Relaxed structures from a DFT study of these cases:
- bis(acetylacetonato)dioxomolybdenum adsorbed on bare Pt(111)
- the reaction MoO2(acac)2 → C10H13MoO6* + H* (by C-H scission; MoO2(acac)2 = bis(acetylacetonato)dioxomolybdenum) on bare Pt(111)
- the reaction MoO2(acac)2 → MoO(acac)2* + O* (MoO2(acac)2 = bis(acetylacetonato)dioxomolybdenum) on bare Pt(111)
- the reaction MoO2(acac)2 → MoO2(acac)* + acac* (MoO2(acac)2 = bis(acetylacetonato)dioxomolybdenum) on bare Pt(111)

They can include metastable forms and reference structures, such as a clean host or a free molecule. Learned potentials proposed many of the starting structures, and made any amorphous part.

A slab (C10H14MoO6Pt100), relaxed in r2SCAN+rVV10 with the first 50 atoms held:
131
Lattice="13.878 0 0 -6.939 12.0187 0 0 0 30" pbc="T T F"
Pt 0 1.602 6
Pt 2.776 1.602 6
Pt 5.551 1.602 6
Pt 8.327 1.602 6
Pt 11.102 1.602 6
Pt -1.388 4.006 6
Pt 1.388 4.006 6
Pt 4.163 4.006 6
Pt 6.939 4.006 6
Pt 9.715 4.006 6
Pt -2.776 6.41 6
Pt 0 6.41 6
Pt 2.776 6.41 6
Pt 5.551 6.41 6
Pt 8.327 6.41 6
Pt -4.163 8.814 6
Pt -1.388 8.814 6
Pt 1.388 8.814 6
Pt 4.163 8.814 6
Pt 6.939 8.814 6
Pt -5.551 11.217 6
Pt -2.776 11.217 6
Pt 0 11.217 6
Pt 2.776 11.217 6
Pt 5.551 11.217 6
Pt 1.388 0.801 8.266
Pt 4.163 0.801 8.266
Pt 6.939 0.801 8.266
Pt 9.715 0.801 8.266
Pt 12.49 0.801 8.266
Pt 0 3.205 8.266
Pt 2.776 3.205 8.266
Pt 5.551 3.205 8.266
Pt 8.327 3.205 8.266
Pt 11.102 3.205 8.266
Pt -1.388 5.609 8.266
Pt 1.388 5.609 8.266
Pt 4.163 5.609 8.266
Pt 6.939 5.609 8.266
Pt 9.715 5.609 8.266
Pt -2.776 8.012 8.266
Pt 0 8.012 8.266
Pt 2.776 8.012 8.266
Pt 5.551 8.012 8.266
Pt 8.327 8.012 8.266
Pt -4.163 10.416 8.266
Pt -1.388 10.416 8.266
Pt 1.388 10.416 8.266
Pt 4.163 10.416 8.266
Pt 6.939 10.416 8.266
Pt 2.754 0.002 10.522
Pt 5.556 0.018 10.483
Pt 8.334 0.017 10.502
Pt 11.108 0.007 10.504
Pt -1.391 2.408 10.496
Pt 1.376 2.411 10.505
Pt 4.161 2.412 10.498
Pt 6.951 2.41 10.526
Pt 9.724 2.41 10.518
Pt -2.786 4.829 10.544
Pt -0.011 4.816 10.503
Pt 2.777 4.814 10.508
Pt 5.561 4.802 10.516
Pt 8.324 4.793 10.517
Pt 1.384 7.215 10.504
Pt 4.157 7.216 10.509
Pt 6.925 7.212 10.493
Pt 9.715 7.201 10.523
Pt -5.546 9.611 10.517
Pt -2.77 9.608 10.539
Pt -0.026 9.603 10.541
Pt 2.757 9.626 10.502
Pt 5.532 9.622 10.5
Pt -1.403 7.223 10.572
Pt -6.922 11.997 10.569
Pt -4.26 8.827 12.747
Pt -2.754 11.278 12.726
Pt -0.017 1.643 12.794
Pt 5.532 1.625 12.788
Pt 8.33 1.57 12.834
Pt 11.119 1.589 12.795
Pt 2.775 1.658 12.777
Pt -1.373 3.989 12.793
Pt 1.39 4.02 12.795
Pt 4.15 4.023 12.801
Pt 6.881 4.03 12.849
Pt 9.736 3.999 12.826
Pt 0.042 6.402 12.781
Pt 2.772 6.418 12.804
Pt 5.512 6.41 12.802
Pt 8.264 6.408 12.751
Pt 1.414 8.817 12.801
Pt 4.136 8.818 12.798
Pt 6.858 8.806 12.775
Pt 2.769 11.219 12.797
Pt 5.501 11.213 12.805
Pt 0.023 11.255 12.76
Pt -2.769 6.355 12.897
Pt -1.346 8.864 12.925
Pt -5.592 11.271 12.876
H 8.317 3.217 13.698
O -5.222 11.101 14.849
O -3.995 8.528 14.94
C -2.836 6.457 15
C -2.851 7.892 15.011
C -1.624 8.669 15.092
H 5.997 7.045 15.178
H 10.113 5.994 15.323
H -0.72 8.108 15.325
H -1.932 5.988 15.381
H 0.499 10.158 15.581
C -1.643 9.986 15.666
H -0.388 11.702 15.655
O -2.701 10.602 16.026
C -0.363 10.668 16.007
C 5.908 7.431 16.213
H 5.192 8.252 16.167
O 7.523 9.127 16.262
Mo -4.671 10.205 16.263
C 7.246 7.918 16.624
H 5.549 6.621 16.845
H -0.283 10.699 17.1
C 8.123 7.103 17.332
O -4.921 11.264 17.54
H 7.788 6.108 17.588
O -4.019 8.681 17.557
C 9.37 7.526 17.795
H -2.732 6.411 18.083
C -3.656 6.624 18.627
H 9.724 5.687 18.865
H -3.372 7.139 19.547

A slab (C10H14MoO6Pt100), relaxed in r2SCAN+rVV10 with the first 50 atoms held:
131
Lattice="13.878 0 0 -6.939 12.0187 0 0 0 30" pbc="T T F"
Pt 0 1.602 6
Pt 2.776 1.602 6
Pt 5.551 1.602 6
Pt 8.327 1.602 6
Pt 11.102 1.602 6
Pt -1.388 4.006 6
Pt 1.388 4.006 6
Pt 4.163 4.006 6
Pt 6.939 4.006 6
Pt 9.715 4.006 6
Pt -2.776 6.41 6
Pt 0 6.41 6
Pt 2.776 6.41 6
Pt 5.551 6.41 6
Pt 8.327 6.41 6
Pt -4.163 8.814 6
Pt -1.388 8.814 6
Pt 1.388 8.814 6
Pt 4.163 8.814 6
Pt 6.939 8.814 6
Pt -5.551 11.217 6
Pt -2.776 11.217 6
Pt 0 11.217 6
Pt 2.776 11.217 6
Pt 5.551 11.217 6
Pt 1.388 0.801 8.266
Pt 4.163 0.801 8.266
Pt 6.939 0.801 8.266
Pt 9.715 0.801 8.266
Pt 12.49 0.801 8.266
Pt 0 3.205 8.266
Pt 2.776 3.205 8.266
Pt 5.551 3.205 8.266
Pt 8.327 3.205 8.266
Pt 11.102 3.205 8.266
Pt -1.388 5.609 8.266
Pt 1.388 5.609 8.266
Pt 4.163 5.609 8.266
Pt 6.939 5.609 8.266
Pt 9.715 5.609 8.266
Pt -2.776 8.012 8.266
Pt 0 8.012 8.266
Pt 2.776 8.012 8.266
Pt 5.551 8.012 8.266
Pt 8.327 8.012 8.266
Pt -4.163 10.416 8.266
Pt -1.388 10.416 8.266
Pt 1.388 10.416 8.266
Pt 4.163 10.416 8.266
Pt 6.939 10.416 8.266
Pt 8.336 0.009 10.504
Pt 11.108 0.015 10.499
Pt 13.874 -0.001 10.497
Pt 1.389 2.402 10.507
Pt 4.162 2.398 10.511
Pt 6.936 2.402 10.513
Pt 9.713 2.429 10.543
Pt 0 4.812 10.517
Pt 2.777 4.815 10.503
Pt 5.554 4.805 10.508
Pt 8.331 4.806 10.519
Pt 11.098 4.797 10.522
Pt -1.386 7.203 10.509
Pt 4.161 7.219 10.495
Pt 6.966 7.2 10.52
Pt -5.528 9.597 10.538
Pt 0.003 9.619 10.496
Pt 2.78 9.618 10.499
Pt 5.563 9.611 10.501
Pt -4.164 12.015 10.508
Pt -1.387 12.01 10.504
Pt -1.386 2.428 10.552
Pt -4.142 7.208 10.59
Pt 1.367 7.207 10.55
Pt -2.801 9.6 10.556
Pt 0.016 1.562 12.798
Pt 2.78 1.59 12.804
Pt 5.542 1.587 12.804
Pt 8.319 1.588 12.801
Pt 11.078 1.576 12.8
Pt -1.372 3.891 12.822
Pt 1.429 3.982 12.771
Pt 4.152 3.995 12.794
Pt 6.869 3.959 12.8
Pt -2.816 6.444 12.768
Pt 2.827 6.418 12.797
Pt 5.534 6.417 12.776
Pt 8.274 6.385 12.849
Pt 0.13 6.471 12.847
Pt 4.173 8.827 12.796
Pt 6.917 8.813 12.78
Pt -1.348 8.865 12.75
Pt 1.432 8.859 12.797
Pt -5.568 11.239 12.782
Pt 0.014 11.234 12.794
Pt 2.791 11.223 12.786
Pt 5.55 11.21 12.796
Pt -2.762 11.25 12.8
Pt 9.636 4.019 12.89
Pt -4.187 8.87 12.981
O -1.339 5.595 13.928
C -4.464 8.859 15.146
Mo 8.807 5.35 15.179
O 7.41 4.429 15.336
H -4.331 9.912 15.387
C -3.346 8.02 15.548
C 8.083 8.368 15.499
H -1.036 3.287 15.601
O 10.286 4.025 15.55
O -3.443 6.775 15.64
O 7.785 7.146 15.576
H -1.947 9.663 15.577
H 7.193 10.323 15.564
H -1.22 8.028 15.674
H 11.748 1.937 15.783
H 6.059 8.968 15.835
C -2.061 8.655 15.974
C 7.068 9.338 16.014
C 12.139 2.818 16.301
C 11.032 3.773 16.571
H -2.066 8.705 17.07
H 7.217 9.425 17.098
H -1.214 2.528 17.209
O 8.877 5.544 17.29
C 10.832 4.325 17.827
C 9.745 5.15 18.13
H 11.512 4.051 18.621
C 9.528 5.63 19.532
H 9.654 6.715 19.557
H 8.5 5.421 19.83
H 10.22 5.173 20.236

A slab (C10H14MoO6Pt100), relaxed in r2SCAN+rVV10 with the first 50 atoms held:
131
Lattice="13.878 0 0 -6.939 12.0187 0 0 0 30" pbc="T T F"
Pt 0 1.602 6
Pt 2.776 1.602 6
Pt 5.551 1.602 6
Pt 8.327 1.602 6
Pt 11.102 1.602 6
Pt -1.388 4.006 6
Pt 1.388 4.006 6
Pt 4.163 4.006 6
Pt 6.939 4.006 6
Pt 9.715 4.006 6
Pt -2.776 6.41 6
Pt 0 6.41 6
Pt 2.776 6.41 6
Pt 5.551 6.41 6
Pt 8.327 6.41 6
Pt -4.163 8.814 6
Pt -1.388 8.814 6
Pt 1.388 8.814 6
Pt 4.163 8.814 6
Pt 6.939 8.814 6
Pt -5.551 11.217 6
Pt -2.776 11.217 6
Pt 0 11.217 6
Pt 2.776 11.217 6
Pt 5.551 11.217 6
Pt 1.388 0.801 8.266
Pt 4.163 0.801 8.266
Pt 6.939 0.801 8.266
Pt 9.715 0.801 8.266
Pt 12.49 0.801 8.266
Pt 0 3.205 8.266
Pt 2.776 3.205 8.266
Pt 5.551 3.205 8.266
Pt 8.327 3.205 8.266
Pt 11.102 3.205 8.266
Pt -1.388 5.609 8.266
Pt 1.388 5.609 8.266
Pt 4.163 5.609 8.266
Pt 6.939 5.609 8.266
Pt 9.715 5.609 8.266
Pt -2.776 8.012 8.266
Pt 0 8.012 8.266
Pt 2.776 8.012 8.266
Pt 5.551 8.012 8.266
Pt 8.327 8.012 8.266
Pt -4.163 10.416 8.266
Pt -1.388 10.416 8.266
Pt 1.388 10.416 8.266
Pt 4.163 10.416 8.266
Pt 6.939 10.416 8.266
Pt 8.336 0.009 10.503
Pt 11.108 0.014 10.498
Pt 1.388 2.402 10.506
Pt 4.161 2.398 10.51
Pt 6.936 2.402 10.512
Pt 9.713 2.43 10.543
Pt 0 4.812 10.516
Pt 2.776 4.815 10.503
Pt 5.553 4.805 10.507
Pt 8.331 4.806 10.519
Pt 11.098 4.797 10.522
Pt -1.387 7.203 10.51
Pt 1.367 7.206 10.55
Pt 4.162 7.218 10.496
Pt 6.966 7.199 10.52
Pt -5.528 9.597 10.537
Pt 0.002 9.618 10.496
Pt 2.78 9.617 10.499
Pt 5.563 9.61 10.5
Pt -4.164 12.014 10.507
Pt -1.387 12.009 10.503
Pt 6.935 12.017 10.497
Pt -1.386 2.428 10.551
Pt -4.143 7.208 10.591
Pt -2.802 9.598 10.556
Pt 0.016 1.56 12.798
Pt 2.779 1.589 12.803
Pt 5.541 1.586 12.802
Pt 8.318 1.587 12.8
Pt 11.078 1.576 12.798
Pt -1.372 3.891 12.821
Pt 1.428 3.981 12.771
Pt 4.152 3.994 12.792
Pt 6.868 3.958 12.798
Pt -2.816 6.442 12.769
Pt 2.827 6.417 12.796
Pt 5.534 6.415 12.778
Pt 0.129 6.47 12.848
Pt 4.172 8.826 12.795
Pt 6.918 8.812 12.778
Pt -1.349 8.863 12.751
Pt 1.432 8.858 12.797
Pt -5.568 11.237 12.783
Pt -2.763 11.249 12.799
Pt 0.013 11.233 12.794
Pt 2.789 11.223 12.784
Pt 5.55 11.209 12.795
Pt 9.634 4.02 12.89
Pt 8.272 6.385 12.851
Pt -4.187 8.869 12.98
O -1.339 5.594 13.928
C -4.455 8.857 15.148
Mo 8.806 5.351 15.181
O 7.41 4.434 15.344
H -4.316 9.909 15.39
O 10.281 4.02 15.541
C 8.092 8.371 15.505
H -1.921 9.64 15.539
H -1.057 3.235 15.62
O -3.439 6.771 15.648
O 7.79 7.15 15.58
C -3.338 8.014 15.551
H 7.206 10.327 15.563
H 11.701 1.901 15.748
H -1.214 8.001 15.704
H 6.071 8.974 15.841
C -2.051 8.648 15.971
C 7.079 9.344 16.018
C 12.099 2.761 16.295
C 11.001 3.727 16.57
H -2.07 8.74 17.064
H 7.23 9.436 17.101
H -1.277 2.439 17.204
O 8.878 5.538 17.295
C 10.786 4.248 17.836
C 9.72 5.103 18.138
H 11.444 3.939 18.635
C 9.508 5.572 19.545
H 9.75 6.637 19.599
H 8.455 5.469 19.806
H 10.126 5.031 20.256

A slab (C10H14MoO6Pt100), relaxed in r2SCAN+rVV10 with the first 50 atoms held:
131
Lattice="13.878 0 0 -6.939 12.0187 0 0 0 30" pbc="T T F"
Pt 0 1.602 6
Pt 2.776 1.602 6
Pt 5.551 1.602 6
Pt 8.327 1.602 6
Pt 11.102 1.602 6
Pt -1.388 4.006 6
Pt 1.388 4.006 6
Pt 4.163 4.006 6
Pt 6.939 4.006 6
Pt 9.715 4.006 6
Pt -2.776 6.41 6
Pt 0 6.41 6
Pt 2.776 6.41 6
Pt 5.551 6.41 6
Pt 8.327 6.41 6
Pt -4.163 8.814 6
Pt -1.388 8.814 6
Pt 1.388 8.814 6
Pt 4.163 8.814 6
Pt 6.939 8.814 6
Pt -5.551 11.217 6
Pt -2.776 11.217 6
Pt 0 11.217 6
Pt 2.776 11.217 6
Pt 5.551 11.217 6
Pt 1.388 0.801 8.266
Pt 4.163 0.801 8.266
Pt 6.939 0.801 8.266
Pt 9.715 0.801 8.266
Pt 12.49 0.801 8.266
Pt 0 3.205 8.266
Pt 2.776 3.205 8.266
Pt 5.551 3.205 8.266
Pt 8.327 3.205 8.266
Pt 11.102 3.205 8.266
Pt -1.388 5.609 8.266
Pt 1.388 5.609 8.266
Pt 4.163 5.609 8.266
Pt 6.939 5.609 8.266
Pt 9.715 5.609 8.266
Pt -2.776 8.012 8.266
Pt 0 8.012 8.266
Pt 2.776 8.012 8.266
Pt 5.551 8.012 8.266
Pt 8.327 8.012 8.266
Pt -4.163 10.416 8.266
Pt -1.388 10.416 8.266
Pt 1.388 10.416 8.266
Pt 4.163 10.416 8.266
Pt 6.939 10.416 8.266
Pt 11.101 0.015 10.502
Pt 13.869 0.004 10.489
Pt -1.39 2.433 10.537
Pt 1.404 2.378 10.544
Pt 6.934 2.402 10.493
Pt 9.715 2.401 10.497
Pt -2.769 4.812 10.537
Pt -0.015 4.799 10.542
Pt 2.765 4.807 10.502
Pt 5.538 4.806 10.499
Pt 8.323 4.808 10.492
Pt 1.358 7.199 10.53
Pt 4.153 7.219 10.499
Pt 6.926 7.212 10.498
Pt -2.788 9.612 10.527
Pt -0.007 9.609 10.51
Pt 2.773 9.617 10.499
Pt 5.542 9.625 10.501
Pt 8.327 9.602 10.522
Pt -1.389 12.011 10.498
Pt 1.388 12.016 10.5
Pt 2.782 0.004 10.553
Pt 4.135 2.392 10.55
Pt -4.16 7.224 10.558
Pt -1.398 7.211 10.56
Pt -0.043 1.592 12.778
Pt 5.584 1.614 12.764
Pt 8.329 1.603 12.794
Pt 11.074 1.587 12.802
Pt 1.411 4.001 12.767
Pt 4.164 4.021 12.79
Pt 6.907 3.996 12.788
Pt 9.656 3.982 12.756
Pt -2.809 6.421 12.822
Pt 2.794 6.414 12.784
Pt 5.522 6.409 12.794
Pt 8.245 6.369 12.776
Pt 0.023 6.458 12.831
Pt 1.408 8.85 12.788
Pt 4.141 8.816 12.798
Pt 6.863 8.803 12.781
Pt -1.378 8.858 12.83
Pt -5.622 11.216 12.753
Pt 0.038 11.24 12.785
Pt 2.776 11.223 12.794
Pt 5.516 11.215 12.797
Pt -2.733 11.26 12.792
Pt -1.393 3.986 12.921
Pt -4.251 8.777 12.875
Pt 2.767 1.589 12.986
O -4.156 8.864 14.947
C -1.389 4.268 15.004
O -2.953 6.093 14.964
O 0.08 6.191 14.956
Mo -3.01 10.226 15.03
C 2.791 1.487 15.193
C -2.705 4.913 15.283
H 2.406 2.487 15.387
H 0.14 1.647 15.493
H -1.352 3.296 15.496
H 4.658 3.392 15.523
C -0.27 5.125 15.478
C 1.898 0.432 15.624
C 4.18 1.297 15.598
O 4.684 0.159 15.72
H 6.041 2.307 15.845
H 10.189 3.085 15.831
O -1.673 9.601 15.841
O -4.674 11.256 15.825
H 6.777 11.939 15.818
H 9.178 4.559 15.949
C 0.497 0.763 16.023
C 4.981 2.482 16.031
C 10.174 4.144 16.094
H 0.813 3.705 16.63
C 0.411 4.715 16.747
H 1.209 5.411 16.991
H 0.49 0.955 17.103
H 4.834 2.609 17.11
H 10.447 4.232 17.152
H -0.315 4.67 17.564

A slab (C10H14MoO6Pt100), relaxed in r2SCAN+rVV10 with the first 50 atoms held:
131
Lattice="13.878 0 0 -6.939 12.0187 0 0 0 30" pbc="T T F"
Pt 0 1.602 6
Pt 2.776 1.602 6
Pt 5.551 1.602 6
Pt 8.327 1.602 6
Pt 11.102 1.602 6
Pt -1.388 4.006 6
Pt 1.388 4.006 6
Pt 4.163 4.006 6
Pt 6.939 4.006 6
Pt 9.715 4.006 6
Pt -2.776 6.41 6
Pt 0 6.41 6
Pt 2.776 6.41 6
Pt 5.551 6.41 6
Pt 8.327 6.41 6
Pt -4.163 8.814 6
Pt -1.388 8.814 6
Pt 1.388 8.814 6
Pt 4.163 8.814 6
Pt 6.939 8.814 6
Pt -5.551 11.217 6
Pt -2.776 11.217 6
Pt 0 11.217 6
Pt 2.776 11.217 6
Pt 5.551 11.217 6
Pt 1.388 0.801 8.266
Pt 4.163 0.801 8.266
Pt 6.939 0.801 8.266
Pt 9.715 0.801 8.266
Pt 12.49 0.801 8.266
Pt 0 3.205 8.266
Pt 2.776 3.205 8.266
Pt 5.551 3.205 8.266
Pt 8.327 3.205 8.266
Pt 11.102 3.205 8.266
Pt -1.388 5.609 8.266
Pt 1.388 5.609 8.266
Pt 4.163 5.609 8.266
Pt 6.939 5.609 8.266
Pt 9.715 5.609 8.266
Pt -2.776 8.012 8.266
Pt 0 8.012 8.266
Pt 2.776 8.012 8.266
Pt 5.551 8.012 8.266
Pt 8.327 8.012 8.266
Pt -4.163 10.416 8.266
Pt -1.388 10.416 8.266
Pt 1.388 10.416 8.266
Pt 4.163 10.416 8.266
Pt 6.939 10.416 8.266
Pt 2.765 -0.001 10.49
Pt 13.869 0.002 10.498
Pt -1.387 2.418 10.494
Pt 1.387 2.432 10.528
Pt 4.171 2.399 10.498
Pt 6.948 2.402 10.497
Pt 9.722 2.425 10.514
Pt 5.547 4.812 10.492
Pt 8.34 4.821 10.542
Pt -1.401 7.176 10.549
Pt 1.372 7.2 10.529
Pt 4.173 7.194 10.501
Pt 9.718 7.203 10.53
Pt -2.782 9.615 10.478
Pt 0.009 9.605 10.489
Pt 2.796 9.595 10.499
Pt 5.565 9.585 10.505
Pt 8.311 9.612 10.493
Pt -1.375 12.012 10.5
Pt 1.409 12.004 10.492
Pt 4.169 12.005 10.496
Pt -2.776 4.816 10.575
Pt 0.03 4.821 10.62
Pt 2.754 4.793 10.565
Pt 6.981 7.183 10.574
Pt -4.188 8.877 12.732
Pt -1.384 8.874 12.731
Pt 8.324 1.546 12.763
Pt 11.125 1.542 12.773
Pt -0.004 1.566 12.757
Pt 2.814 1.551 12.755
Pt 5.569 1.581 12.791
Pt 9.747 3.924 12.83
Pt -1.375 3.972 12.794
Pt 4.202 3.985 12.773
Pt 6.928 3.975 12.75
Pt 2.811 6.411 12.788
Pt 5.557 6.397 12.809
Pt 1.421 8.835 12.766
Pt 4.181 8.796 12.801
Pt 6.932 8.811 12.813
Pt -5.559 11.218 12.786
Pt -2.762 11.229 12.773
Pt 0.022 11.213 12.784
Pt 2.795 11.196 12.794
Pt 5.554 11.185 12.787
Pt 0 6.426 12.887
Pt -2.816 6.49 12.928
Pt 1.436 3.928 13.039
Pt 8.336 6.398 12.967
O 9.326 3.86 14.927
C 9.061 6.232 14.944
C -3.327 6.602 14.943
O -0.189 6.972 14.892
H 2.195 2.395 15.105
C 1.505 3.232 15.195
H -3.842 8.694 15.186
H 4.111 3.764 15.404
C 8.749 4.868 15.383
H -2.123 8.354 15.437
H 0.539 0.738 15.467
H 8.481 6.974 15.496
O -2.508 5.656 15.577
C -3.13 7.966 15.591
H 12.713 1.226 15.687
C 0.21 2.853 15.685
H 3.914 5.515 15.696
C 2.088 4.426 15.753
C -0.132 1.433 15.97
C 3.562 4.519 15.97
Mo -0.67 5.74 16.047
O -0.649 3.716 16.085
H 6.84 5.262 16.21
O 1.385 5.358 16.229
C 7.73 4.679 16.458
H 7.478 3.626 16.565
H -3.308 7.862 16.669
H 3.743 4.378 17.042
H -0.054 1.294 17.056
H 8.121 5.069 17.402
O -0.721 6.441 17.574
